DFT results

A chemically disordered alloy of Sr0.5Ba1.5ZnWO6 in Fm-3m was studied in r2SCAN, where its ΔE_mix equals 2.3 meV per atom, its ΔH_mix/[x(1 − x)] equals 0.060 eV per shared site, its ρ_calc equals 7.49 g/cc and its V/V_Vegard − 1 equals 0.0 %.